crystal & space group & case & theory & lowest zone-centre optic mode frequency (negative when imaginary) [cm^-1] \\
\hline
ordered Sc$_{0.5}$Ga$_{0.5}$N & P4/mmm, tetragonal & under 6 GPa & PBE & 114.7 \\
IrCo$_3$Si$_4$ & R3, rhombohedral & - & GFN1-xTB (tight binding) & 124.1 \\
RhCoAl$_2$ & P4/mmm, tetragonal & ε_[100] = +1.5%, uniaxial & MACE-MPA-0 (machine-learned potential) & 158.0 \\
WSeO$_6$ & P4/mmm, tetragonal & - & PET-OMat-S (machine-learned potential) & -282.7 \\